First-principles data

SnMoN2 [P2/m]
functional: r2SCAN+rVV10
density: 7.34 g/cm³
energy above competing phases: 49 meV/atom
cohesive energy: 5.09 eV/atom
states at Fermi level: 0.13 per eV per atom

Zn6Mn2As2Te5 [P4_2/nmc]
functional: r2SCAN+rVV10
density: 5.64 g/cm³
energy above competing phases: 16 meV/atom
cohesive energy: 2.84 eV/atom

YTh2O2Se3 [I4/mmm]
functional: r²SCAN
density: 7.79 g/cm³
energy above competing phases: 34 meV/atom
cohesive energy: 6.55 eV/atom
states at Fermi level: 0.29 per eV per atom

HfNbSi2 [Pmc2_1]
functional: r²SCAN
density: 8.44 g/cm³
energy above competing phases: 80 meV/atom
cohesive energy: 6.25 eV/atom
states at Fermi level: 0.42 per eV per atom

Mn4NiSiB2 [I4/mcm]
functional: r²SCAN
density: 6.62 g/cm³
energy above competing phases: 98 meV/atom
cohesive energy: 4.68 eV/atom
states at Fermi level: 0.54 per eV per atom

PtO2 [Pbcn], spin polarisation off
functional: r²SCAN
density: 11.72 g/cm³
cohesive energy: 4.38 eV/atom
measured: PtO2 (P-3m1): density 10.2 g/cm³

MoGe3P5 [P63/mmc]
functional: r2SCAN+rVV10
density: 4.32 g/cm³
energy above competing phases: 83 meV/atom
cohesive energy: 4.14 eV/atom
states at Fermi level: 0.03 per eV per atom

NaAgF4 [Pnna]
functional: r²SCAN
density: 3.97 g/cm³
energy above competing phases: 98 meV/atom
cohesive energy: 3.04 eV/atom
measured: NaAgF4 (KBrF4 type, I4/mcm): density 4.23 g/cm³ (powder, X-ray density)

GeNb2O5 [P1]
functional: r²SCAN
density: 4.72 g/cm³
energy above competing phases: 43 meV/atom
cohesive energy: 6.35 eV/atom
states at Fermi level: 0.04 per eV per atom

monoclinic TlGaSe2 [C2/c]
functional: r2SCAN+rVV10
density: 6.47 g/cm³
energy above competing phases: -80 meV/atom
cohesive energy: 3.37 eV/atom
measured: density 6.4 g/cm³

TaVS2 [P6_3/mmc]
functional: r2SCAN+rVV10
density: 8.26 g/cm³
energy above competing phases: 165 meV/atom
cohesive energy: 5.92 eV/atom
states at Fermi level: 0.53 per eV per atom

HfCu2 [Cmme], spin polarisation off
functional: r²SCAN
density: 11.36 g/cm³
cohesive energy: 4.85 eV/atom
states at Fermi level: 0.538 per eV per atom

TaO [Pm-3m]
functional: r²SCAN
density: 13.16 g/cm³

SiTe2Se2 [P2_1]
functional: r2SCAN+rVV10
density: 4.62 g/cm³
energy above competing phases: 30 meV/atom
cohesive energy: 3.32 eV/atom

AlCrO4F [C2/c]
functional: r2SCAN+rVV10
density: 3.26 g/cm³
energy above competing phases: -30 meV/atom
cohesive energy: 5.37 eV/atom

ScNbO4 [P2_12_12]
functional: r²SCAN
density: 4.78 g/cm³
cohesive energy: 6.94 eV/atom

Tl3SrBiTe4 [Cm]
functional: r2SCAN+rVV10
density: 7.02 g/cm³
energy above competing phases: 101 meV/atom
cohesive energy: 3.02 eV/atom

Y2HfH7 [P-3m1]
functional: r²SCAN
density: 6.40 g/cm³
energy above competing phases: 39 meV/atom
cohesive energy: 3.74 eV/atom
states at Fermi level: 0.15 per eV per atom

BaPdO2 [Cmcm]
functional: r²SCAN
density: 6.60 g/cm³
energy above competing phases: 71 meV/atom
cohesive energy: 4.70 eV/atom

V9InSn2 [P-3c1]
functional: r²SCAN
density: 7.04 g/cm³
energy above competing phases: 16 meV/atom
cohesive energy: 4.34 eV/atom
states at Fermi level: 0.61 per eV per atom

Sb [Imma], spin polarisation off
functional: r2SCAN+rVV10
density: 6.64 g/cm³
cohesive energy: 2.79 eV/atom
states at Fermi level: 0.073 per eV per atom
measured: Sb (R-3m): density 6.69 g/cm³ (300 K), cohesive energy 62 kcal/mol, or 2.69 eV per atom (heat of sublimation)

GaSi2Sb [Cc]
functional: r2SCAN+rVV10
density: 4.29 g/cm³
energy above competing phases: 104 meV/atom
cohesive energy: 3.86 eV/atom

In2NbO3 [P6/mmm]
functional: r²SCAN
density: 4.84 g/cm³
energy above competing phases: 210 meV/atom
cohesive energy: 5.04 eV/atom
states at Fermi level: 0.16 per eV per atom

Ni2CuC2 [P-3m1]
functional: r²SCAN
density: 6.29 g/cm³
energy above competing phases: 111 meV/atom
cohesive energy: 5.57 eV/atom
states at Fermi level: 0.56 per eV per atom

Sc4MgSi2 [Pbcm]
functional: r²SCAN
density: 2.98 g/cm³
energy above competing phases: 49 meV/atom
cohesive energy: 4.46 eV/atom
states at Fermi level: 0.73 per eV per atom

Sr3WCr2MnCu2 [P-3m1]
functional: r²SCAN
density: 5.12 g/cm³
energy above competing phases: 67 meV/atom
cohesive energy: 3.46 eV/atom
states at Fermi level: 0.34 per eV per atom

Ga2O2(SeO3) [P-1]
functional: r2SCAN+rVV10
density: 5.18 g/cm³
energy above competing phases: 11 meV/atom
cohesive energy: 4.50 eV/atom

Cu5InO4 [C2/c]
functional: r²SCAN
density: 6.69 g/cm³
energy above competing phases: 86 meV/atom
cohesive energy: 4.09 eV/atom

Sn2Sb2O5 [Cmce]
functional: r2SCAN+rVV10
density: 5.67 g/cm³
energy above competing phases: 148 meV/atom
cohesive energy: 4.40 eV/atom

TiSnO4 [Cmmm]
functional: r2SCAN+rVV10
density: 5.71 g/cm³
cohesive energy: 5.94 eV/atom

AgPO2F2 [Pnma], no spin
functional: r2SCAN+rVV10
density: 4.38 g/cm³
cohesive energy: 4.41 eV/atom

CuGaMoO5 [P2_1/c]
functional: r²SCAN
density: 5.49 g/cm³
energy above competing phases: 69 meV/atom
cohesive energy: 5.05 eV/atom